DFT results

BiBO3 (P21/c), B vacancy | HSE | (+/2+) CTL above the VBM: 0.71 eV | (+/2+) CTL below the CBM: 3.72 eV | (−/+) CTL above the VBM: 1.37 eV | (−/+) CTL below the CBM: 3.06 eV | (3−/−) CTL above the VBM: 1.52 eV | (3−/−) CTL below the CBM: 2.91 eV